Relaxed structures from a DFT study of these cases:
- an N dangling bond (backed by two Si and one Ga) with added F near the interface of Si3N4 on the polar faces of GaN
- an N dangling bond (backed by two Si and one Ga) near the interface of Si3N4 on the polar faces of GaN

They can include metastable forms and reference structures, such as a clean host or a free molecule. Learned potentials proposed many of the starting structures, and made any amorphous part.

A periodic cell (FGa75H20N146Si50, charge -1, net moment 1 μB), relaxed in HSE06:
292
Lattice="11.4786 0 0 -0.4415 11.4701 0 -0.2932 -0.2245 23.9293" pbc="T T T"
H 7.213 10.299 0.028
N 10.152 1.247 0.441
N 0.021 6.64 0.544
N 9.172 4.423 0.682
N 6.981 1.975 0.819
N 3.829 2.725 0.839
N 0.753 3.576 0.836
N 6.121 4.991 0.77
N 2.154 8.865 0.84
N 10.525 9.645 0.792
N 4.293 11.096 0.778
N 1.674 0.441 0.861
N 3.045 5.786 0.888
N 8.291 7.367 0.931
N 5.253 8.087 0.905
N 7.401 10.411 1.012
Ga 8.729 2.511 1.247
Ga 9.216 10.983 1.314
Ga 0.389 1.69 1.359
Ga 5.679 3.183 1.415
Ga 10.94 4.884 1.415
Ga 4.741 6.269 1.425
Ga 1.768 7.037 1.373
Ga 10.122 7.847 1.353
Ga 0.826 10.19 1.396
Ga 6.517 0.28 1.455
Ga 3.364 0.911 1.453
Ga 2.571 4.091 1.469
Ga 7.835 5.571 1.464
Ga 3.903 9.347 1.497
Ga 6.987 8.623 1.569
N 0.335 1.744 3.337
N 8.779 2.511 3.267
N 10.949 4.836 3.335
N 10.088 7.846 3.314
N 9.199 10.941 3.296
N 6.514 0.199 3.406
N 3.458 0.951 3.406
N 5.636 3.266 3.375
N 2.553 4.003 3.41
N 7.858 5.553 3.383
N 4.798 6.321 3.393
N 1.673 7.091 3.356
N 3.892 9.368 3.415
N 0.796 10.123 3.368
N 6.985 8.616 3.471
Ga 1.663 0.454 3.987
Ga 10.069 1.24 3.992
Ga 6.996 2 3.962
Ga 3.884 2.737 4.035
Ga 0.782 3.513 3.997
Ga 9.194 4.269 3.987
Ga 6.086 5.035 4.03
Ga 3.005 5.808 3.988
Ga -0.071 6.602 4.024
Ga 8.334 7.337 4.026
Ga 2.104 8.86 4.028
Ga 10.508 9.647 3.977
Ga 7.436 10.431 4.017
Ga 5.21 8.087 4.067
Ga 4.325 11.161 4.064
N 6.984 1.984 5.93
N 0.783 3.508 5.946
N 9.192 4.268 5.934
N 2.998 5.801 5.949
N 10.498 9.636 5.931
N 1.662 0.451 5.959
N 10.06 1.219 5.95
N 3.88 2.742 5.983
N 6.094 5.036 5.967
N -0.089 6.575 5.966
N 8.321 7.341 5.962
N 5.202 8.095 5.998
N 2.111 8.863 5.972
N 7.426 10.411 5.966
N 4.319 11.157 6.005
Ga 6.535 0.209 6.615
Ga 3.421 0.963 6.625
Ga 0.345 1.73 6.612
Ga 8.735 2.49 6.602
Ga 5.658 3.245 6.597
Ga 2.547 4.021 6.602
Ga 10.954 4.78 6.603
Ga 7.867 5.548 6.578
Ga 4.757 6.299 6.611
Ga 1.687 7.074 6.61
Ga 10.081 7.866 6.616
Ga 6.981 8.619 6.59
Ga 3.871 9.369 6.625
Ga 0.78 10.134 6.609
Ga 9.191 10.905 6.615
N 8.719 2.489 8.549
N 5.655 3.244 8.539
N 10.967 4.769 8.545
N 7.867 5.557 8.505
N 1.688 7.066 8.55
N 6.97 8.615 8.528
N 6.515 0.191 8.576
N 3.411 0.964 8.583
N 0.339 1.719 8.569
N 2.537 4.01 8.553
N 4.752 6.291 8.552
N 10.086 7.877 8.56
N 3.863 9.358 8.565
N 0.778 10.107 8.564
N 9.188 10.892 8.566
Ga 8.311 7.341 9.145
Ga 1.633 0.411 9.216
Ga 10.045 1.215 9.206
Ga 6.958 1.976 9.233
Ga 3.886 2.771 9.187
Ga 9.187 4.288 9.165
Ga 6.11 5.032 9.165
Ga 2.984 5.778 9.222
Ga -0.083 6.565 9.177
Ga 5.206 8.081 9.163
Ga 2.104 8.838 9.229
Ga 7.418 10.387 9.199
Ga 4.289 11.14 9.191
Ga 0.794 3.489 9.261
Ga 10.509 9.651 9.293
N 10.01 1.22 11.129
N 3.904 2.783 11.129
N 9.189 4.317 11.078
N 6.124 5.037 11.087
N -0.081 6.575 11.09
N 8.323 7.367 11.053
N 5.211 8.068 11.096
N 7.401 10.381 11.149
N 1.616 0.349 11.157
N 6.936 1.951 11.201
N 0.797 3.46 11.245
N 2.979 5.747 11.174
N 2.125 8.792 11.181
N 4.218 11.119 11.157
N 10.508 9.695 11.311
Ga 3.356 1.005 11.615
Ga 8.735 2.547 11.733
Ga 7.864 5.606 11.741
Ga 4.77 6.264 11.723
Ga 6.98 8.579 11.728
Ga 6.451 0.13 11.762
Ga 5.656 3.286 11.839
Ga 10.958 4.805 11.799
Ga 1.651 7.005 11.833
Ga 10.075 7.845 11.771
Ga 3.894 9.287 11.79
Ga 0.307 1.65 11.887
Ga 2.555 3.973 11.919
Ga 9.1 10.981 11.882
Ga 0.873 10.047 11.972
F 2.577 1.77 13.156
H 0.064 1.346 13.404
N 8.895 2.924 13.569
N 8.071 5.733 13.647
N 4.796 6.255 13.634
N 6.984 8.258 13.62
N 5.711 11.072 13.554
N 5.609 3.569 13.736
N 10.828 5.075 13.685
N 10.014 7.758 13.662
H 4.496 1.507 13.782
N 1.424 7.014 13.758
N 4.01 8.738 13.776
N 9.055 -0.058 13.925
N 2.842 4.248 13.935
N 1.483 9.702 13.926
H 6.554 3.87 13.975
Si 9.214 4.544 14.086
H 4.177 9.682 14.14
Si 8.405 7.36 14.161
Si 5.452 7.69 14.218
Si -0.227 6.666 14.267
Si 4.567 4.759 14.388
H 1.982 1.165 14.47
Si 2.354 8.27 14.475
H 9.414 11.021 14.478
Si 5.556 0.91 14.564
Si 7.037 11 14.609
Si 8.749 1.686 14.712
N 7.159 1.243 15.155
Si 0.932 10.538 15.234
N 1.878 0.684 15.371
Si 2.029 3.69 15.468
N 10.766 10.911 15.606
N 0.545 2.847 15.669
N 9.127 4.349 15.769
N 3.428 2.684 15.853
N 5.674 7.649 15.932
N 8.474 7.818 15.87
N 4.731 0.268 16.009
N 9.857 1.801 16.016
N -0.387 6.774 16.031
N 6.678 10.124 16.013
Si 0.014 1.168 16.107
N 4.667 4.88 16.117
N 2.773 8.037 16.188
Si 10.459 3.41 16.253
H 9.044 5.195 16.313
Si 3.231 1.089 16.359
N 1.864 5.149 16.447
Si 7.057 8.527 16.483
Si 9.843 7.632 16.889
Si 4.349 7.898 16.927
N 1.279 10.085 16.895
H 6.368 1.972 16.994
Si 4.573 3.369 16.963
Si 5.344 10.76 17.009
Si 3.382 5.372 17.216
Si 0.411 5.717 17.181
Si -0.395 10.417 17.24
Si 2.486 9.171 17.596
N 4.253 9.512 17.595
N 5.695 2.326 17.681
N 10.927 4.265 17.659
N 2.64 1.313 17.939
H 6.796 6.111 17.88
N 10.322 9.044 17.852
N -0.094 0.495 17.966
N 9.396 6.529 18.119
N 4 6.678 18.119
N 6.874 0.108 18.207
N 3.512 3.974 18.196
N 7.105 8.755 18.194
H 2.014 0.609 18.3
H 8.766 2.174 18.608
N 0.589 6.757 18.595
Si 7.936 6.06 18.811
Si 2.682 2.712 18.937
Si 7.417 10.364 18.894
Si 5.931 1.29 19.145
Si 10.013 3.932 19.099
N 9.592 2.254 19.195
N 2.096 8.857 19.335
Si 10.39 0.759 19.383
N 8.332 4.49 19.352
Si 10.562 6.548 19.395
N 9.022 10.723 19.47
Si 10.15 9.349 19.579
Si 6.508 8.14 19.75
Si 4.257 6.295 19.831
Si 1.591 7.279 19.935
N 4.996 -0.041 19.959
N 1.302 3.046 19.952
N 3.803 2.31 20.145
N 10.915 5.012 20.113
N 5.41 4.932 20.19
N 6.389 2.52 20.344
N 2.548 5.872 20.282
N 7.505 6.886 20.291
N 9.905 7.842 20.307
N 4.896 7.94 20.277
N 6.665 9.771 20.332
Si 7.091 4.093 20.438
N 2.152 0.339 20.515
Si 1.119 4.673 20.611
N -0.011 9.925 20.572
Si 1.724 10.084 20.568
Si 3.784 0.746 20.808
Si 4.887 3.385 20.757
Si 4.793 9.764 20.799
Si 1.138 1.621 21.048
N 10.998 0.971 21.134
H -0.38 10.735 21.082
Si 8.711 7.426 21.473
H 0.144 8.244 21.504
N 0.69 7.385 21.558
N 3.151 9.908 21.661
Si 7.273 10.119 21.928
N 8.37 0.308 22.147
N 7.355 4.325 22.179
N 0.776 4.845 22.328
N 8.217 8.78 22.349
N 4.518 3.644 22.421
N 9.544 6.061 22.366
N 5.536 10.166 22.405
H 7.566 0.856 22.465
N 4.08 0.952 22.485
Si 9.81 1.283 22.488
N 1.677 2.323 22.536
N 10.117 3.058 22.528
H 5.478 6.132 22.579
Si -0.169 6.25 22.643
Si 8.964 4.425 22.835
Si 5.78 4.734 22.948
Si 3.425 2.418 23.045
Si 0.377 3.369 23.042
Si 4.055 10.84 22.957
H 1.913 8.639 23.749
H 10.154 9.401 23.703
H 5 7.912 23.817
H 7.948 7.299 23.852

A periodic cell (FGa75H20N146Si50, charge -2), relaxed in HSE06:
292
Lattice="11.4786 0 0 -0.4415 11.4701 0 -0.2932 -0.2245 23.9293" pbc="T T T"
H 7.229 10.293 0.023
N 10.154 1.252 0.44
N 0.022 6.643 0.545
N 9.175 4.428 0.681
N 6.984 1.976 0.821
N 3.831 2.727 0.839
N 0.755 3.581 0.834
N 6.124 4.993 0.772
N 2.156 8.864 0.84
N 10.527 9.646 0.792
N 4.296 11.095 0.773
N 1.676 0.441 0.861
N 3.047 5.786 0.891
N 8.293 7.368 0.931
N 5.255 8.086 0.905
N 7.405 10.41 1.009
Ga 8.733 2.512 1.246
Ga 9.219 10.986 1.313
Ga 6.519 0.279 1.449
Ga 3.368 0.912 1.449
Ga 0.392 1.693 1.356
Ga 5.681 3.183 1.413
Ga 10.942 4.887 1.415
Ga 4.744 6.268 1.429
Ga 1.769 7.036 1.374
Ga 10.124 7.847 1.354
Ga 0.829 10.19 1.396
Ga 2.573 4.09 1.47
Ga 7.836 5.571 1.466
Ga 3.906 9.348 1.495
Ga 6.989 8.623 1.569
N 0.339 1.741 3.335
N 8.783 2.506 3.267
N 10.952 4.831 3.336
N 10.09 7.842 3.315
N 9.202 10.937 3.296
N 6.517 0.194 3.402
N 3.462 0.946 3.403
N 5.639 3.261 3.374
N 2.555 3.998 3.41
N 7.861 5.549 3.385
N 4.801 6.315 3.395
N 1.676 7.086 3.358
N 3.895 9.362 3.414
N 0.799 10.119 3.367
N 6.987 8.61 3.47
Ga 1.667 0.449 3.99
Ga 10.074 1.236 3.995
Ga 6.998 1.994 3.964
Ga 3.886 2.731 4.038
Ga 0.786 3.507 4.003
Ga 9.197 4.265 3.99
Ga 6.088 5.027 4.034
Ga 3.008 5.801 3.995
Ga -0.069 6.596 4.028
Ga 8.337 7.331 4.03
Ga 2.107 8.855 4.031
Ga 10.511 9.642 3.98
Ga 7.439 10.426 4.018
Ga 5.213 8.081 4.071
Ga 4.329 11.156 4.065
N 6.986 1.974 5.932
N 0.789 3.497 5.949
N 9.196 4.261 5.935
N 10.502 9.627 5.932
N 1.666 0.441 5.959
N 10.067 1.21 5.951
N 3.882 2.731 5.983
N 6.096 5.022 5.97
N 3.002 5.788 5.954
N -0.085 6.566 5.967
N 8.324 7.33 5.965
N 5.205 8.082 6
N 2.114 8.853 5.973
N 7.43 10.401 5.964
N 4.322 11.146 6.003
Ga 6.538 0.197 6.621
Ga 3.425 0.953 6.635
Ga 0.353 1.72 6.627
Ga 8.74 2.48 6.603
Ga 5.655 3.231 6.608
Ga 2.551 4.007 6.62
Ga 10.96 4.769 6.612
Ga 7.868 5.536 6.585
Ga 4.761 6.284 6.623
Ga 1.691 7.063 6.617
Ga 10.085 7.857 6.622
Ga 6.984 8.609 6.596
Ga 3.874 9.358 6.63
Ga 0.784 10.126 6.619
Ga 9.195 10.896 6.62
N 8.728 2.478 8.543
N 5.648 3.22 8.547
N 10.974 4.755 8.548
N 7.864 5.539 8.511
N 1.694 7.049 8.55
N 6.973 8.601 8.529
N 6.518 0.174 8.576
N 3.416 0.949 8.582
N 0.351 1.704 8.579
N 2.543 3.989 8.567
N 4.76 6.265 8.561
N 10.089 7.866 8.562
N 3.869 9.339 8.564
N 0.783 10.097 8.569
N 9.19 10.88 8.566
Ga 8.313 7.326 9.149
Ga 1.651 0.399 9.245
Ga 10.053 1.202 9.213
Ga 6.967 1.962 9.226
Ga 3.879 2.744 9.234
Ga 9.194 4.276 9.171
Ga 6.112 4.999 9.186
Ga 2.986 5.758 9.244
Ga -0.078 6.553 9.183
Ga 5.209 8.058 9.167
Ga 2.107 8.822 9.235
Ga 7.423 10.373 9.209
Ga 4.285 11.125 9.205
Ga 0.801 3.475 9.293
Ga 10.513 9.644 9.305
N 10.016 1.208 11.125
N 9.194 4.311 11.076
N 6.128 4.975 11.118
N -0.079 6.568 11.089
N 8.322 7.346 11.051
N 5.216 8.026 11.093
N 1.646 0.327 11.175
N 6.958 1.936 11.18
N 3.897 2.753 11.174
N 2.979 5.728 11.18
N 2.127 8.774 11.177
N 7.405 10.36 11.156
N 4.222 11.086 11.154
N 0.794 3.449 11.263
N 10.508 9.69 11.316
Ga 6.455 0.121 11.744
Ga 3.38 0.985 11.746
Ga 8.754 2.539 11.732
Ga 4.767 6.217 11.733
Ga 6.979 8.557 11.729
Ga 5.657 3.22 11.842
Ga 10.965 4.797 11.804
Ga 7.866 5.587 11.756
Ga 1.657 6.987 11.843
Ga 10.076 7.837 11.769
Ga 3.9 9.255 11.782
Ga 0.33 1.628 11.921
Ga 9.096 10.985 11.91
Ga 2.542 3.963 12.041
Ga 0.883 10.036 11.977
F 2.285 1.85 13.106
H -0.054 1.222 13.397
N 5.689 11.289 13.548
H 4.226 1.216 13.645
N 8.903 2.946 13.562
N 4.94 6.094 13.625
N 6.971 8.228 13.608
N 10.831 5.097 13.682
N 8.079 5.737 13.652
N 1.393 7.077 13.748
N 10.006 7.773 13.657
N 4.038 8.657 13.757
N 9.02 -0.015 13.939
N 5.571 3.236 13.857
N 2.837 4.286 13.919
N 1.536 9.749 13.917
H 6.518 3.534 14.106
Si 9.225 4.56 14.087
H 4.249 9.593 14.131
Si 8.403 7.369 14.155
Si 5.476 7.581 14.208
Si -0.227 6.688 14.263
Si 4.473 4.635 14.387
H 1.979 1.208 14.477
Si 5.509 1.225 14.474
Si 2.357 8.288 14.466
H 9.365 11.05 14.496
Si 6.97 11.147 14.631
Si 8.765 1.731 14.732
N 7.169 1.347 15.211
Si 0.945 10.562 15.223
N 1.872 0.716 15.376
Si 2.071 3.728 15.368
N 0.567 2.884 15.626
N 10.775 10.93 15.588
N 9.145 4.354 15.768
N 3.435 2.697 15.898
N 5.676 7.649 15.925
N 8.469 7.851 15.858
N 4.748 0.379 15.968
Si 0.055 1.202 16.049
N 9.892 1.821 16.017
N -0.391 6.791 16.028
N 6.64 10.162 15.969
N 4.67 4.865 16.114
Si 10.496 3.43 16.241
N 2.772 8.059 16.178
H 9.053 5.197 16.316
Si 3.231 1.116 16.371
N 1.868 5.162 16.444
Si 7.044 8.571 16.445
Si 9.837 7.652 16.877
Si 4.349 7.925 16.909
N 1.277 10.106 16.884
Si 5.326 10.828 16.95
H 6.371 2.01 17.007
Si 4.564 3.378 16.997
Si 3.38 5.379 17.199
Si 0.429 5.733 17.168
Si -0.398 10.444 17.223
Si 2.488 9.198 17.578
N 4.248 9.56 17.552
N 5.715 2.365 17.714
N 10.94 4.281 17.658
N 10.32 9.065 17.839
H 6.789 6.122 17.874
N -0.086 0.505 17.972
N 2.634 1.317 17.959
N 9.39 6.546 18.108
N 4.002 6.696 18.102
N 6.874 0.13 18.192
N 3.512 4.007 18.228
N 7.1 8.783 18.166
H 1.984 0.63 18.309
H 8.786 2.188 18.578
N 0.588 6.778 18.59
Si 7.932 6.073 18.801
Si 2.675 2.73 18.937
Si 7.411 10.384 18.873
Si 5.947 1.305 19.14
Si 10.018 3.947 19.088
N 9.593 2.269 19.194
N 2.102 8.877 19.325
Si 10.392 0.771 19.369
N 8.332 4.506 19.351
Si 10.56 6.565 19.38
N 9.017 10.738 19.465
Si 10.15 9.367 19.563
Si 6.506 8.161 19.72
Si 4.254 6.309 19.809
Si 1.591 7.299 19.924
N 5 -0.021 19.96
N 1.29 3.06 19.955
N 10.91 5.032 20.11
N 3.782 2.334 20.166
N 5.411 4.949 20.196
N 2.547 5.894 20.281
N 7.503 6.91 20.276
N 9.906 7.858 20.297
N 4.896 7.959 20.256
N 6.665 9.787 20.317
N 6.385 2.532 20.357
Si 7.089 4.106 20.434
N 2.153 0.35 20.528
Si 1.114 4.69 20.603
N -0.01 9.936 20.566
Si 1.724 10.098 20.561
Si 3.785 0.765 20.805
Si 4.883 3.401 20.757
Si 4.795 9.778 20.785
Si 1.137 1.634 21.046
N 10.997 0.982 21.134
H -0.379 10.746 21.075
Si 8.709 7.444 21.458
H 0.138 8.259 21.5
N 0.688 7.402 21.559
N 3.153 9.914 21.656
Si 7.273 10.132 21.913
N 8.37 0.32 22.143
N 7.357 4.339 22.179
N 0.774 4.858 22.325
N 8.218 8.795 22.342
N 4.52 3.657 22.426
N 9.541 6.077 22.364
N 5.54 10.175 22.396
H 7.564 0.869 22.456
N 4.083 0.959 22.487
Si 9.812 1.293 22.479
N 1.677 2.333 22.538
N 10.118 3.07 22.529
H 5.481 6.144 22.589
Si -0.171 6.263 22.635
Si 8.965 4.438 22.832
Si 5.783 4.743 22.947
Si 4.057 10.844 22.947
Si 3.427 2.426 23.041
Si 0.378 3.38 23.039
H 1.913 8.637 23.749
H 10.154 9.401 23.703
H 5.002 7.909 23.817
H 7.953 7.293 23.851

A periodic cell (FGa75H20N146Si50, charge +2), relaxed in HSE06:
292
Lattice="11.4786 0 0 -0.4415 11.4701 0 -0.2932 -0.2245 23.9293" pbc="T T T"
H 7.238 10.289 0.019
N 10.163 1.237 0.436
N 0.03 6.635 0.539
N 9.184 4.411 0.683
N 6.991 1.969 0.807
N 3.839 2.72 0.835
N 0.761 3.571 0.833
N 6.128 4.986 0.765
N 2.167 8.862 0.825
N 10.537 9.639 0.779
N 4.301 11.095 0.77
N 1.684 0.445 0.9
N 3.051 5.779 0.925
N 8.301 7.359 0.927
N 5.263 8.083 0.893
N 7.414 10.404 1.004
Ga 8.735 2.504 1.251
Ga 10.127 7.845 1.35
Ga 9.227 10.972 1.313
Ga 6.534 0.273 1.449
Ga 0.381 1.699 1.367
Ga 5.695 3.177 1.414
Ga 10.947 4.881 1.418
Ga 4.77 6.272 1.424
Ga 1.763 7.047 1.375
Ga 0.833 10.17 1.388
Ga 3.397 0.909 1.461
Ga 2.573 4.065 1.475
Ga 7.847 5.565 1.462
Ga 3.918 9.343 1.49
Ga 6.998 8.618 1.563
N 0.352 1.741 3.335
N 8.794 2.503 3.265
N 10.965 4.831 3.336
N 10.103 7.845 3.309
N 9.217 10.935 3.291
N 6.531 0.193 3.399
N 3.474 0.946 3.403
N 5.652 3.259 3.369
N 2.568 4 3.41
N 7.871 5.547 3.379
N 4.811 6.314 3.384
N 1.689 7.089 3.35
N 3.908 9.363 3.408
N 0.813 10.122 3.354
N 6.999 8.61 3.464
Ga 1.681 0.449 3.984
Ga 10.084 1.231 3.986
Ga 7.01 1.992 3.957
Ga 3.903 2.731 4.031
Ga 0.796 3.509 3.999
Ga 9.207 4.264 3.979
Ga 6.101 5.025 4.022
Ga 3.022 5.805 3.985
Ga -0.059 6.599 4.015
Ga 8.348 7.332 4.015
Ga 2.123 8.862 4.021
Ga 10.525 9.645 3.972
Ga 7.454 10.424 4.006
Ga 5.227 8.083 4.059
Ga 4.346 11.152 4.057
N 10.088 1.213 5.946
N 7.002 1.978 5.928
N 9.209 4.266 5.931
N 3.019 5.797 5.945
N 10.527 9.641 5.929
N 1.687 0.447 5.953
N 3.9 2.733 5.978
N 0.806 3.502 5.952
N 6.108 5.024 5.963
N -0.068 6.576 5.96
N 8.339 7.336 5.955
N 5.222 8.084 5.992
N 2.128 8.866 5.967
N 7.45 10.404 5.957
N 4.34 11.15 5.999
Ga 6.557 0.199 6.595
Ga 3.443 0.954 6.618
Ga 0.375 1.716 6.608
Ga 8.759 2.479 6.574
Ga 5.672 3.234 6.591
Ga 2.576 4.015 6.591
Ga 10.973 4.782 6.58
Ga 7.878 5.546 6.555
Ga 4.779 6.29 6.602
Ga 1.712 7.076 6.588
Ga 10.098 7.872 6.59
Ga 7 8.615 6.573
Ga 3.892 9.361 6.61
Ga 0.806 10.142 6.614
Ga 9.212 10.902 6.603
N 8.753 2.475 8.528
N 5.664 3.223 8.549
N 10.982 4.781 8.537
N 7.869 5.554 8.495
N 1.721 7.072 8.534
N 10.102 7.895 8.541
N 6.992 8.61 8.52
N 6.545 0.178 8.56
N 3.443 0.952 8.577
N 0.384 1.704 8.579
N 2.579 4.005 8.551
N 4.779 6.271 8.556
N 3.891 9.341 8.552
N 0.816 10.134 8.588
N 9.211 10.895 8.565
Ga 9.187 4.278 9.093
Ga -0.056 6.6 9.11
Ga 8.331 7.34 9.113
Ga 5.231 8.065 9.137
Ga 10.084 1.211 9.184
Ga 6.991 1.96 9.179
Ga 3.893 2.733 9.206
Ga 0.83 3.49 9.194
Ga 6.124 5.004 9.153
Ga 3.006 5.779 9.201
Ga 2.132 8.845 9.212
Ga 7.442 10.379 9.178
Ga 4.317 11.125 9.168
Ga 1.703 0.428 9.274
Ga 10.543 9.667 9.269
N 9.171 4.308 11.024
N -0.061 6.634 11.039
N 8.345 7.354 11.034
N 10.063 1.223 11.131
N 6.141 4.967 11.119
N 5.241 8.017 11.081
N 4.278 11.069 11.11
N 6.989 1.938 11.158
N 3.89 2.737 11.181
N 0.815 3.512 11.175
N 2.995 5.769 11.177
N 2.143 8.811 11.176
N 7.432 10.366 11.154
N 1.716 0.416 11.268
N 10.555 9.726 11.306
Ga 10.928 4.859 11.511
Ga 6.48 0.126 11.699
Ga 8.772 2.536 11.688
Ga 7.879 5.602 11.706
Ga 4.795 6.225 11.705
Ga 10.086 7.889 11.719
Ga 6.996 8.56 11.697
Ga 3.929 9.257 11.735
Ga 0.347 1.71 11.836
Ga 5.668 3.198 11.751
Ga 1.664 7.039 11.812
Ga 3.493 0.933 11.853
Ga 2.58 4.008 11.893
Ga 9.13 10.978 11.85
Ga 0.924 10.088 11.988
H 3.801 1.103 13.447
H 0.235 1.595 13.393
N 6.12 -0.04 13.537
N 8.962 2.915 13.55
N 10.747 5.284 13.529
F 0.5 4.517 13.582
N 8.15 5.75 13.624
N 4.99 6.051 13.619
N 9.989 7.84 13.63
N 6.974 8.224 13.59
N 4.061 8.64 13.741
N 1.403 7.109 13.752
N 9.039 -0.036 13.932
N 5.588 3.101 13.898
N 2.979 4.145 13.893
N 1.565 9.775 13.951
H 6.567 3.341 14.092
Si 9.157 4.509 14.106
H 4.28 9.577 14.111
Si 8.405 7.402 14.157
Si 5.487 7.576 14.2
Si -0.222 6.901 14.291
Si 4.6 4.597 14.397
Si 5.639 1.296 14.548
Si 2.396 8.32 14.485
H 9.345 10.953 14.485
H 0.446 2.627 14.614
Si 6.976 11.141 14.608
Si 8.848 1.67 14.708
Si 0.914 10.566 15.249
N 7.263 1.341 15.265
Si 2.106 3.917 15.383
N 1.608 0.76 15.483
N 0.582 3.171 15.467
N 10.699 10.694 15.661
N 9.189 4.313 15.773
N 4.69 0.487 15.892
N 10.046 1.801 15.941
N 3.337 2.791 15.946
N 5.694 7.627 15.911
N 8.466 7.847 15.859
N 6.59 10.155 15.923
N -0.399 6.802 16.025
N 4.725 4.832 16.116
Si -0.042 0.87 16.241
N 2.812 8.028 16.176
Si 3.082 1.143 16.251
Si 10.556 3.42 16.267
H 9.044 5.132 16.346
N 1.932 5.275 16.445
Si 7.037 8.573 16.444
Si 9.799 7.606 16.915
Si 4.383 7.941 16.904
N 1.281 10.007 16.89
Si 5.297 10.866 16.919
Si 4.599 3.372 17.04
H 6.436 2.038 17.059
Si 3.443 5.422 17.221
Si 0.454 5.766 17.185
Si -0.367 10.24 17.285
N 4.244 9.593 17.506
Si 2.509 9.164 17.601
N 5.721 2.347 17.724
N 11.023 4.254 17.659
N 2.613 1.362 17.903
H 6.815 6.055 17.857
N 10.298 8.951 17.925
N -0.091 0.364 17.99
N 9.402 6.462 18.111
N 4.076 6.712 18.111
N 6.858 0.122 18.168
H 1.845 0.743 18.163
N 3.515 4.01 18.207
N 7.087 8.77 18.154
N 0.595 6.769 18.601
H 8.735 2.167 18.714
Si 7.935 6.01 18.814
Si 7.386 10.366 18.873
Si 2.685 2.728 18.954
N 9.659 2.231 19.126
Si 10.056 3.916 19.096
Si 5.928 1.272 19.168
N 2.124 8.852 19.33
Si 10.385 0.71 19.407
N 8.361 4.448 19.362
Si 10.567 6.537 19.402
N 8.996 10.7 19.475
Si 10.119 9.321 19.631
Si 6.513 8.138 19.727
Si 4.286 6.3 19.838
N 4.999 -0.061 19.95
Si 1.605 7.28 19.943
N 1.32 3.045 19.967
N 3.845 2.291 20.102
N 10.942 5.003 20.108
N 5.426 4.909 20.17
N 2.57 5.871 20.263
N 7.501 6.872 20.264
N 9.896 7.805 20.328
N 4.904 7.941 20.274
N 6.659 9.767 20.314
N 6.411 2.492 20.366
N 2.153 0.341 20.471
Si 7.118 4.06 20.452
Si 1.14 4.676 20.622
N -0.011 9.907 20.573
Si 1.729 10.08 20.555
Si 3.786 0.728 20.794
Si 4.907 3.368 20.764
Si 4.796 9.753 20.8
Si 1.138 1.606 21.049
N 11.002 0.947 21.13
H -0.37 10.716 21.095
Si 8.696 7.393 21.482
H 0.161 8.234 21.505
N 0.702 7.371 21.551
N 3.147 9.915 21.651
Si 7.271 10.109 21.918
N 8.374 0.296 22.141
N 7.361 4.314 22.183
N 0.793 4.837 22.334
N 8.203 8.76 22.332
N 4.513 3.642 22.413
N 9.548 6.037 22.363
N 5.537 10.16 22.395
H 7.573 0.84 22.477
N 4.078 0.948 22.467
Si 9.811 1.267 22.5
N 1.676 2.299 22.539
N 10.126 3.044 22.519
H 5.479 6.12 22.562
Si -0.165 6.241 22.646
Si 8.971 4.407 22.843
Si 5.786 4.727 22.949
Si 3.431 2.409 23.046
Si 0.377 3.356 23.041
Si 4.061 10.839 22.952
H 1.928 8.632 23.735
H 10.165 9.394 23.691
H 7.954 7.29 23.848
H 5.014 7.91 23.805
